Computed values

1. RuCuAl<sub>6</sub> (Fm-3m): r2SCAN ρ(300 K) 21.5 μΩ·cm
2. Hf<sub>3</sub>NbAl<sub>2</sub>C<sub>2</sub> (P3m1): PBEsol ρ(300 K) 24.0 μΩ·cm
3. Ti<sub>3</sub>Ni<sub>3</sub>GeSi<sub>2</sub> (P-62m), on the lattice of Ti3Pd3GeSi2: PBEsol (remark: doubtful) ρ(300 K) 189.1 μΩ·cm
4. SrCaCu<sub>2</sub>Si<sub>2</sub> (P4mm): PBEsol ρ(300 K) 23.4 μΩ·cm
5. HfZrMoRh (F-43m): r2SCAN ρ(300 K) 11.9 μΩ·cm
6. Mg<sub>6</sub>Al<sub>2</sub>N (Fm-3m), on the lattice of Mg6Ga2N: PBEsol ρ(300 K) 11.7 μΩ·cm
7. ZrVMo (Imma): PBEsol ρ(300 K) 31.8 μΩ·cm
8. PtAlO4 (Cmmm): r2SCAN ρ(300 K) 11.8 μΩ·cm
9. MgLaNiSi<sub>2</sub> (I-4m2): r2SCAN ρ(300 K) 18.7 μΩ·cm
10. Ca<sub>2</sub>AuZn<sub>2</sub> (Immm): r2SCAN ρ(300 K) 18.2 μΩ·cm
11. ordered SrMg<sub>0.5</sub>Zn<sub>0.5</sub> (R3m): PBEsol ρ(300 K) 53.3 μΩ·cm
12. Ag<sub>2</sub>SbTe (P-6m2): r2SCAN ρ(300 K) 29.1 μΩ·cm
13. W2Ru5Ir (Amm2): r2SCAN ρ(300 K) 20.4 μΩ·cm
14. CaZnAuAl (Cmc21): PBEsol ρ(300 K) 17.5 μΩ·cm
15. TaTi<sub>2</sub>Ru (P4/mmm): PBEsol ρ(300 K) 23.2 μΩ·cm
16. HfSc<sub>2</sub>B<sub>6</sub> (P6/mmm): r2SCAN ρ(300 K) 9.5 μΩ·cm
17. Hf<sub>2</sub>ZnN (R-3m): r2SCAN ρ(300 K) 25.5 μΩ·cm
18. VWAl (Cmcm): PBEsol ρ(300 K) 15.2 μΩ·cm
19. Hf<sub>3</sub>Ni (P4/mmm): r2SCAN (remark: doubtful: differences from other cells or methods may come from unequal k-meshes, smearings or other settings) ρ(300 K) 62.3 μΩ·cm
20. CaAgGeSi<sub>2</sub> (I4mm): PBEsol (remark: doubtful) ρ(300 K) 34.9 μΩ·cm
21. HfTaZn (Fmmm): PBEsol ρ(300 K) 47.0 μΩ·cm
22. MoNb<sub>2</sub>Si<sub>2</sub> (P4/mbm): PBEsol ρ(300 K) 40.2 μΩ·cm
23. TiZr2Ru (I4/mmm): r2SCAN ρ(300 K) 38.0 μΩ·cm
24. Lu<sub>2</sub>InGe (Amm2): PBEsol ρ(300 K) 29.6 μΩ·cm
25. TiSi<sub>4</sub>TaC<sub>6</sub> (P3m1), +2.4% biaxial strain in the (10-10) plane: r2SCAN (remark: doubtful) ρ(300 K) 183.4 μΩ·cm
26. Cu<sub>3</sub>In (Pm-3m): r2SCAN ρ(300 K) 5.3 μΩ·cm
27. ordered ScSe<sub>0.5</sub>S<sub>0.5</sub> (R-3m): PBEsol ρ(300 K) 35.6 μΩ·cm
28. TiAl<sub>2</sub>Si (Cmcm), on the lattice of ZrAl2Si: r2SCAN ρ(300 K) 42.9 μΩ·cm
29. Ti<sub>3</sub>CuAl<sub>2</sub> (P2/m): r2SCAN ρ(300 K) 36.1 μΩ·cm
30. WNbGeSi3 (P4/mmm): r2SCAN ρ(300 K) 17.6 μΩ·cm
31. PdCu<sub>6</sub>Zn (P4/mmm): r2SCAN ρ(300 K) 3.8 μΩ·cm
32. HfTa<sub>5</sub>C<sub>6</sub> (P-3m1): r2SCAN ρ(300 K) 26.1 μΩ·cm